First-principles data

We ran r²SCAN + T-matrix on Fe_i in carbon (C) (Fd-3m) (neutral, 2 unpaired electrons) (remark: not checked against measurements; leaves out scattering by the defect's spin or reorientation) and found that its resonance frequency for phonon scattering is 7.3 THz.
We ran ωB97M-V without VV10//ωB97X-D3(BJ) on gaseous Zr(SH)4 (name: tetrakis(sulfanyl)zirconium) (remark: not checked against measurements) and found that its isotropic static electronic polarizability is 19.7 Å^3.
We ran LAK ΔSCF on r²SCAN geometries on an O atom (neighbours Ga at 1.86 Å (which has 4 O), In at 2.25 Å (4 O), Zn at 2.25 Å (4 O), In at 2.29 Å (6 O); 2.45 Å from the defect) at an O vacancy (charge 0; the missing O was bonded to 1 In, 1 Ga and 1 Zn; nearest metals Ga at 1.5 Å, In at 1.7 Å, Zn at 2.0 Å, Ga at 3.1 Å and Zn at 3.5 Å) in amorphous 2:1:1 indium-gallium-zinc oxide (remark: not checked against measurements; a learned potential made the glass) and found that its ΔE_B(O 1s) with respect to the pristine-film O average is 0.16 eV.
We ran unimolecular rate theory on r²SCAN-D4//PBE0-D3(BJ) on gaseous CH3C(CH3)O (10 Pa in 100 Pa of N2) (remark: the same calculation in ωB97M-V missed its lab check on main-group rates; faster routes may be missing) and found that its log10(k_max / s⁻¹) for total one-step unimolecular decomposition at 100 °C, with k_max an upper bound is -26.8, its log10(k_max / s⁻¹) for total one-step unimolecular decomposition at 200 °C, with k_max an upper bound is -17.2, its log10(k_max / s⁻¹) for total one-step unimolecular decomposition at 300 °C, with k_max an upper bound is -11.0, its log10(k_max / s⁻¹) for total one-step unimolecular decomposition at 400 °C, with k_max an upper bound is -6.8 and its lower-limit temperature for total one-step unimolecular decomposition at 0.01 s⁻¹ is 580 °C.
When Sc-doped wurtzite AlN (41.7% of cations replaced), dopants in full columns along [0001] (stress-free, Al28Sc20N48 cell, single domain) is calculated with r²SCAN+rVV10, the stiffness matrix element C11 is 302 GPa, the stiffness matrix element C12 is 158 GPa, the stiffness matrix element C13 is 136 GPa, the stiffness matrix element C33 is 181 GPa and the stiffness matrix element C44 is 107 GPa.
We ran RPBE//rev-vdW-DF2 on adsorbed TiH(NH2) on N/Ti-terminated TiN(100) (remark: the same calculation in rev-vdW-DF2 missed its lab check) and found that its formation energy from bulk Ti and gaseous NH3 is 0.04 eV.
We ran HSE06 hybrid DFT on Fe_i in α-quartz silicon(IV) oxide (charge +1, spin 3/2, about C2 symmetry, nucleus: Si with 4 O at 1.59 to 1.65 Å, 2.73 Å from the atom with the most spin) and found that its Voronoi spin population of the atom is -0.001 electrons, its spin-up minus spin-down s occupation in the atom's PAW sphere is -0.001 electrons, its PAW-sphere p spin population of the atom is -0.001 electrons and its N_d↑ − N_d↓ in the atom's PAW sphere is -0.001 electrons.
We ran r²SCAN+rVV10 on a shorted capacitor of wurtzite Al0.75Sc0.25N (0001) between Hf(0001) electrodes (8 cation planes thick, ordered alloy with zigzag chains of the rarer cation, hcp Hf strained to fit the film, single domain) (remark: not checked against measurements; an interface reacted) and found that its polarization along the film normal for the mid-film geometry at zero electric field, with respect to the layered hexagonal structure is 120.2 μC cm⁻², its electric displacement at the centre of the film is 122.3 μC cm⁻² and its out-of-plane strain at the film center relative to bulk with the same in-plane lattice parameters is 0.3 %.
When wurtzite-structure GaN containing 6.25 at.% zinc and 2.08 at.% tungsten relative to total cations (stress-free, one quasi-random Ga44Zn3WN48 cell) is calculated with r²SCAN+rVV10, the calculated density is 6.244 g/cm^3, the effective polar-mode frequency perpendicular to the c-axis is 538 cm⁻¹ and the effective polar phonon frequency along c is 503 cm⁻¹.
We ran B2GP-PLYP-D3(BJ)//ωB97X-D3(BJ) on gaseous TiCpCl2⁻ (triplet, anion of: dichloro(cyclopentadienyl)titanium) (remark: the singlet is spin-contaminated, so the true gap is probably about twice this) and found that its E(singlet) − E(triplet) is 0.30 eV.
When the gas-phase reaction SiH2F2 → SiHF + HF is calculated with PBE0-D3(BJ) (remark: the same calculation in ωB97M-V missed its lab check on main-group barriers), the ΔH‡ at 298 K for one step is 357.6 kJ mol⁻¹ and the one-step entropy of activation (298 K, 1 bar) is 20 J/(mol K).
When the Ga–O bond-breaking step in the wet etching of Ga2O3 (modeled by the Ga(OH)2(H2O)-OGa(OH)2(H2O) cluster) by aqueous HO2⁻ with retention of the etchant's O–O bond (3 further explicit waters, etchant at 1 mol/L, a path on which the metal first binds the new group) is calculated with PBE0-D3(BJ)/SMD//B3LYP-D4 (remark: this method missed its lab check; includes the metal's uptake of water; the metal may hold too few waters; forms with a further bridge, which can be much lower, were left out), the third-intermediate free energy relative to infinitely separated reactants (non-water ligand added to the metal, bond still intact, T = 25 °C) is -54.6 kJ mol⁻¹, the Gibbs free energy change at 25 °C on going from the separated reactants to transition state 4 (breaking of the Ga-O bond) is -15.6 kJ mol⁻¹ and the G(product complex) − G(separated reactants) at 25 °C is -37.1 kJ mol⁻¹.
When an O atom (bonded to 2 Ga and 1 Zn; 3.11 Å from the defect) at an O vacancy (charge 0; the missing O was bonded to 1 Ga and 3 Zn; nearest metals Ga at 1.6 Å, Zn at 1.8 Å, Zn at 1.8 Å, Zn at 3.1 Å and Ga at 3.4 Å) in amorphous InGaZnO4 (cooled at 3 K/ps) is calculated with LAK on r²SCAN geometries (remark: such values missed their lab check; a learned potential made the glass; the sign means little, as η is near 1), the oxygen-17 quadrupolar coupling C_Q is 4.84 MHz.
We ran r2SCAN meta-GGA on interstitial H in zinc-blende AlAs (F-43m) (charge -1, C2v symmetry, atom: the defect's H, with 2 Al as neighbours) (remark: the cell may be too small) and found that its largest principal self-force constant with all other atoms frozen is 4.70 eV/Å², its on-site force constant along the intermediate principal axis (all other atoms fixed) is 3.85 eV/Å², its on-site force constant along the softest direction (all other atoms fixed) is 2.34 eV/Å² and its decrease in harmonic zero-point energy on replacing hydrogen with deuterium is 53 meV.
When Mo_i in 4H-carborundum (4H polytype, neutral, 1e20 defects/cm³, averaged over directions) is calculated with r²SCAN + T-matrix and Boltzmann transport (remark: this method missed its lab check), the LTC at 300 K with the defect modelled as massless and altering only the interatomic force constants is 231 W/mK.
We ran RPBE//rev-vdW-DF2 on SiH2Cl(a) → SiHCl(a) + H(a) on the Si-terminated (10-12) face of TaSi2 (remark: further bonds break past the saddle) and found that its forward activation barrier from the adsorbed reactant is 0.05 eV.
When Si0.5Ge0.5(100)-2×1 with 1 ML of Cl (one on every dimer atom) is calculated with PBEsol ΔSCF on r²SCAN+rVV10 geometries (remark: one random arrangement of the alloy), the vacuum-referenced Si 2p3/2 XPS binding energy of the interior component at a depth of roughly 6 Å (calibrated to a single measured peak) is 105.36 eV.
When wurtzite AlN with Zn on 16.7% of the cation sites and Ti on 16.7% of the cation sites ((0001) film at +1% biaxial strain, one quasi-random Al32Zn8Ti8N48 cell) is calculated with DFT (PBEsol) (remark: not checked against measurements), the low-frequency dielectric constant for E ⊥ c, clamped cell is 10.77 and the low-frequency dielectric constant for E ∥ c, clamped cell is 13.89.
When TS(PtCl2(CO) + HI → PtHCl2I(CO), gas-phase oxidative addition) (singlet path) is calculated with ωB97X-D3(BJ), the imaginary-mode wavenumber (magnitude) is 449 cm⁻¹, the additional inter-reactant C–I bond distance is 4.51 angstrom, the Mayer bond order (MBO) of the additional C–I bond linking the reactants is 0.15 and the Hirshfeld group charge Q of the atoms originating from the first reactant is -0.01 e.
When C adatom layer on the (10-11) face of ruthenium (0.93 nm² cell) is calculated with r²SCAN+rVV10//rev-vdW-DF2 (remark: the surface itself rearranges), the integral formation energy per adsorbate at 11.9 nm⁻², CH4(g)/H2(g) references is 1.71 eV, the integral formation energy per adsorbate at 13.0 nm⁻², CH4(g)/H2(g) references is 1.75 eV and the integral formation energy per adsorbate at 15.1 nm⁻², CH4(g)/H2(g) references is 1.87 eV.
We ran HSE06 hybrid DFT on Be_Al in aluminium nitride (AlN) (charge -1) and found that its on-site force constant of Be along the softest direction is 9.7 eV/Å², its on-site force constant of Be along the intermediate principal axis is 9.7 eV/Å² and its largest eigenvalue of the on-site force-constant matrix of Be is 9.9 eV/Å².
When Ge_N in beta-trisilicon tetranitride (charge -1, on the N site with 3 Si at 1.73 to 1.74 Å, atom: Ge with 3 Si at 2.16 to 2.21 Å, part of the defect) is calculated with PBEsol ΔSCF on r²SCAN geometries (remark: such values missed their lab check), the ΔE_B(Ge 2p) relative to Ge_Si (q = 0) is -4.08 eV.
When the R3m phase of InGaZnO4 with tin impurities occupying 6.25% of the zinc lattice sites (7.7×10²⁰ per cm³) (crystal with Ga and Zn in separate layers, periodic array of neutral dopants, at the undoped r2SCAN lattice, no spin-orbit coupling) is calculated with LAK on r²SCAN geometries (remark: not checked against measurements; its carriers just fill a band of the ordered array, and might be free in a random alloy), the root-mean-square matrix element for electron scattering by dopants, multiplied by the cell volume, at wavevector transfer 0.60 Å⁻¹ and 1.09 eV from the band edge is 210 eV Å³.
We ran ωB97M-V//ωB97X-D3(BJ) on the gas-phase ion-pair formation e⁻ + PH2(SMe) → PH(SMe)⁺ + H⁻ + e⁻ (remark: not checked against measurements) and found that its thermochemical threshold E_th(0 K) is 9.95 eV.
When a cubic GaN (100) slab model (rock salt, Fm-3m, 6 cation layers, no substrate) (bare) is calculated with LDA on r²SCAN+rVV10 geometries (remark: not checked against measurements), the specific surface energy (mean of both faces) is 1.3 J m⁻², the E_rel (ref. bulk WZ, P63mc) is 1104.1 meV per cation, the energy of the crystal that it was cut from relative to the bulk wurtzite (P63mc) phase is 872.5 meV per cation and the magnitude of the vacuum-level offset between the two faces is 0.00 eV.
We ran ωB97M-V//PBE0-D3(BJ) on the gas-phase reaction Ba(NEtMe)2 → BaH(NEtMe) + MeN=CHMe (remark: not checked against measurements) and found that its heat of reaction at 298 K (ΔH, negative if exothermic) is 150.4 kJ mol⁻¹, its Gibbs free energy of reaction at 298 K and 1 bar is 98 kJ mol⁻¹, its Gibbs free energy of reaction at 500 K and 1 bar is 59 kJ mol⁻¹ and its Gibbs free energy of reaction at 700 K and 1 bar is 20 kJ mol⁻¹.
When substrate-free 1L 2H-WS2 containing an intralayer Mn interstitial is calculated with HSE06 hybrid DFT (remark: the same atoms are lower as another defect; may be a broken-symmetry spin state; such sites, shapes and spins missed their lab check), the overall spin moment when the charge is 0 is 1 μB, the overall spin moment when the charge is -1 is 2 μB and the overall spin moment when the charge is -2 is 1 μB.
When the aqueous cleavage of the In-O bond of In(OH)2(H2O)-OZn(OH)(H2O)2 (a cluster model of an oxide of In, Ga, Zn or Sn, such as IGZO or ITO) by oxalic acid (3 further explicit waters, etchant at 1 mol/L, a path on which the metal first binds the new group) is calculated with PBE0-D3(BJ)/SMD//B3LYP-D4 (remark: this method missed its lab check; the metal has fewer neighbors than in many solids, so may react far more easily than its film; the metal may hold too few waters; ωB97M-V's barriers on metals are below measured ones; forms with a further bridge, which can be much lower, were left out), the ΔG‡(25 °C, largest rise from reactants or any earlier minimum) is 36.6 kJ mol⁻¹ and the log10 of the reaction rate per bond in 1/s from the Eyring equation at 25 °C with 1 M etchant is 6.4.
When the gas-phase reaction In(OSiMe3)3 → In(OSiMe3)2 + OSiMe3 is calculated with a collision-limit estimate on ωB97M-V//PBE0-D3(BJ) (remark: not checked against measurements), the log10(k∞,max/s⁻¹) at 200 °C is -20.0, the log10(k∞,max/s⁻¹) at 300 °C is -12.8 and the log10(k∞,max/s⁻¹) at 400 °C is -7.8.
We ran DFT (PBEsol) on F at the Σ3 (112)[1-10] symmetric tilt grain boundary in fcc Ir (one solute atom per 0.72 nm²) (remark: the same calculation in r2SCAN missed its lab check) and found that its lowest segregation energy, referenced to a substitutional site in bulk Ir (negative values favour segregation) is -1.34 eV.
We ran ωB97X-D3(BJ) on gaseous Ga(OEt)2 (name: diethoxogallium) and found that its r(Ga-O) (center to ligand) is 1.797 angstrom and its O–Ga–O valence angle is 112 °.
We ran RPBE-D3//r²SCAN+rVV10 on CH4/r-TiO2(110) (clean) (coverage 0.87 per nm², intact) (remark: depends on the slab's thickness) and found that its adsorption energy E_ads (negative = exothermic) is -0.30 eV.